Calculated properties

formula; space group; system; theory; remark; result
WMo3N4; P-6m2; neutral Mo vacancy (site 2 of 2), 32-atom cell; DFT-PBEsol; -; "average outward displacement of the defect's nearest neighbors 0.003 Å; maximum host-atom displacement Δr_max 0.099 Å"
BaCl₂; -; (101̄0) slab, about 14 Å thick, with F for the outermost Cl; DFT-PBEsol; -; "average distance from each atom to its closest neighbor 2.954 Å; thickness d from the bottommost to the topmost atom 13.30 Å; minimum distance d_min from a substitution site to any atom in the rest of the slab 2.482 Å"
GeSiN₂O; Cc; -; DFT-PBE; -; mean atomic volume 13 Å3/atom
HCaOCl; P6₃mc; -; HSE06+D3(BJ); -; "calculated largest energy gap near the Fermi level 6.901 eV; calculated occupied-unoccupied gap 6.901 eV"
Ga₄AlP₂As₃; Cm; -; PET-OMAD-S (machine-learned potential); -; mean atomic volume 22 Å3/atom
Mo₂SeTe₃; Pmm2; P atom occupying a Te lattice site (site 1 of 3), 1 in 12; DFT (LDA); -; calculated occupied-unoccupied gap 0.000 eV
PtNiGeSi; Pmn21; -; PET-OMat-S (machine-learned potential); -; "Hill shear modulus 51.94 GPa; modulus of elasticity (Hill average) 139.6 GPa; Γ-point frequency of the computational cell's topmost phonon branch 348.9 cm⁻¹"
Mn₃Cu₂AuSn₂; Pm; -; AM05; -; net magnetization 1.2 μ_B/atom
NbMoS₄; C2/m; ultrathin sheet, 2 layers; PBE+D3(BJ); -; "average distance from each atom to its closest neighbor 2.417 Å; thickness d from the bottommost to the topmost atom 9.107 Å; mean layer spacing 5.962 Å"
AuSbTe₂; R3m; (112̄0)-oriented surface, 8.3 Å film; PET-OMAD-S (machine-learned potential); -; E_surf 0.5 J m-2
SnMgO2; P4/nmm; (100) surface, 7.8 Å film; DFT-PBE; -; E_surf 0.9 J m-2
rutile TiO₂; -; neutral vacant O site, 24-atom cell, O-rich; BLYP; doubtful: it includes the strain energy of another functional's geometry; E_f 5.1 eV